Formula  System  Functional  Remark  Result
CH3CH(CH3)CH2C(CH3)CH3* → CH3CH(CH3)CHC(CH3)CH3* + H* on Ru(0001)  -  r²SCAN+rVV10//rev-vdW-DF2  the same calculation in rev-vdW-DF2 missed its lab check  energy barrier for the surface reaction from the adsorbed initial state 0.27 eV
outward B diffusion at RuAl(100) (Al-terminated)  1.4 B/nm², most stable site at 2.15–4.3 Å depth → most stable site at depth ≤ 2.15 Å  rev-vdW-DF2 + harmonic transition-state theory  not checked against measurements  decimal logarithm of the rate constant k in reciprocal seconds at 200 °C 2.1; decimal logarithm of the rate constant k in reciprocal seconds at 300 °C 4.0; decimal logarithm of the rate constant k in reciprocal seconds at 400 °C 5.4